Calculated properties

| Compound | Space group | System | Functional | Remark | Result |
|---|---|---|---|---|---|
| Cl₄CrF₂Rb₂ | Fmmm, no. 69 | - | r2SCAN + SOC | - | orbital moment per Cr atom (M ∥ a) -0.033 Bohr magnetons |
| ScNi2Rh | P4/mmm | - | r2SCAN + SOC | - | magnetic anisotropy energy density 0.40 MJ/m³; E_MAE 0.044 meV per magnetic atom; anisotropy field 4.0 T; dimensionless magnetic hardness (κ) 2.81; upper bound on (BH)_max 13 kJ/m³ |
| AsKZn | P6₃/mmc, no. 194 | electrons in the conduction band | r2SCAN + SOC | - | maximum power factor divided by relaxation time at 600 K 16 ×10¹⁰ W/(m K² s) |
| 2D heterostructure BiTeBr/SnSe₂ | - | - | r2SCAN+rVV10 with HSE06 band edges | this method failed a lab check: barrier for holes | band offset VBM(SnSe₂) − VBM(BiTeBr) 0.407 eV |
| BaIrAuGa2 | P4/mmm | 197Au Mössbauer spectrum | r2SCAN | - | ΔEQ(Au) -6.52 mm/s; Vzz(Au) -61.5 ×10²¹ V/m²; ηQ(Au) 0.00 |
| AgCuCdSnSe4 | I-4 | holes | HSE06 + SOC | - | maximum power factor divided by relaxation time at 300 K 8.9 ×10¹⁰ W/(m K² s); maximum power factor divided by relaxation time at 600 K 31 ×10¹⁰ W/(m K² s); maximum power factor divided by relaxation time at 900 K 54 ×10¹⁰ W/(m K² s) |
| OsV₈ | I4/mmm, no. 139 | - | r2SCAN | - | Vzz(Os) 9.13 ×10²¹ V/m²; ηQ(Os) 0.00; absolute value of the nuclear quadrupole coupling constant of osmium 190 MHz; highest-frequency Os NQR line 95.0 MHz |
| Cs₃O₄Rh₂ | Cmcm, no. 63 | - | r2SCAN shifted to the HSE06 gap | - | real refractive index (589 nm) 1.93 |
| Na2Se2 | P63/mmc | - | HSE06 + SOC | - | electrical conductivity per relaxation time σ/τ of the undoped material at 600 K 1.6e-05 ×10¹⁸ per Ω m s |
| YIr₂ (111) on SiS₂ (100) | - | - | r2SCAN+rVV10 | - | interface dipole Δ -0.81 eV |
| α-sodium iridate | - | Ir-193 Mossbauer data | r2SCAN | - | ΔEQ(Ir) -1.61 mm/s; Vzz(Ir) -10.5 ×10²¹ V/m²; ηQ(Ir) 0.09 |
| Ir₂NiTe₄ | Fd3̄m, no. 227 | Ir-193 Mossbauer data | r2SCAN | - | ΔEQ(Ir) -0.70 mm/s; Vzz(Ir) -4.55 ×10²¹ V/m²; ηQ(Ir) 0.00 |
| Pm-3m HfRu(110) on Im-3 IrSb3(110) | - | - | r2SCAN+rVV10 with HSE06 band edges | this method failed a lab check: a barrier's change between two metals on one substrate | Schottky barrier height for electrons 0.31 eV; Schottky barrier height for holes 0.39 eV |
| CoNi₂Sc₃ | P4/mmm, no. 123 | - | r2SCAN + SOC | - | orbital moment per Ni atom (M ∥ a) 0.018 Bohr magnetons |
| Ba₂CaO₆U | C2/m, no. 12 | Nb substitutional on U, under the most favorable growth conditions for the defect | r2SCAN with HSE06 band edges | - | midgap formation energy -0.03 eV |
| CuC₃N₃H₄Br | P1̄, no. 2 | holes in the valence band | HSE06 + SOC | The holes are so heavy that they may hop rather than move in bands, which the calculation assumes | maximum power factor divided by relaxation time at 300 K 8.2 ×10¹⁰ W/(m K² s); maximum power factor divided by relaxation time at 600 K 8.1 ×10¹⁰ W/(m K² s); maximum power factor divided by relaxation time at 900 K 7.4 ×10¹⁰ W/(m K² s) |
| Ca₃Cu₂P₄V₂ | P3̄m1, no. 164 | - | r2SCAN + SOC | - | magnetic anisotropy energy density -0.040 MJ/m³; E_MAE -0.025 meV per magnetic atom |
| BiF₆Mg | R3̄, no. 148 | - | r2SCAN | - | enthalpy of formation -2.77 eV/atom |
| Na₄Pu₃S₈U | R3̄m, no. 166 | - | r2SCAN | - | net spin moment 1.12 Bohr magnetons per atom |
| In₀.₃₁₂₅Al₀.₅₆₂₅Ga₀.₁₂₅N/GaN heterojunction (substrate: GaN(0001)) | - | - | HSE06 + SOC | the electron barrier from the first layer into the second missed its lab check | computed band gap Eg of In₀.₃₁₂₅Al₀.₅₆₂₅Ga₀.₁₂₅N 2.989 eV |
| Au₂O₁₁Se₄ | C2/c, no. 15 | Cl substitutional on O, 8f site at (0.13, 0.05, 0.75), in equilibrium with the host's decomposition products | r2SCAN with HSE06 band edges | further charges may be stable | energy of formation for net charge +1 with the electron chemical potential at the VBM -0.17 eV |
| CuF₂O₃W | P2₁/m, no. 11 | - | r2SCAN | - | rms vibrational amplitude of O in the a direction at 298 K 0.108 Å; root mean square displacement (RMSD) of O along the crystallographic b axis at 298 K 0.119 Å; √⟨u_c²⟩ of O at 298 K 0.102 Å; rms vibrational amplitude of F in the a direction at 298 K 0.108 Å; root mean square displacement (RMSD) of F along the crystallographic b axis at 298 K 0.105 Å; √⟨u_c²⟩ of F at 298 K 0.101 Å |
| Cu₂SeSnTe₃Zn | Cm, no. 8 | - | GW (G₀W₀@HSE06) | - | computed E_gap 0.61 eV |
| Y2MnFeSi2 | P-4m2 | - | r2SCAN + SOC | - | magnetic anisotropy energy density 0.11 MJ/m³; E_MAE 0.038 meV per magnetic atom |